First-principles data

At the DFT-PBEsol level, Zr2TaNbSi4 (zirconium tantalum niobium silicide) (space group No. 10) (under biaxial strain of +2% in the (100) plane, other dimensions fixed) shows a DOS near EF (about ±0.2 eV) of 0.602 states/eV per atom, an energy relative to the unstrained structure of 12.34 meV atom⁻¹ and a mean in-plane stress σ∥ (positive = tensile) of 5.460 GPa.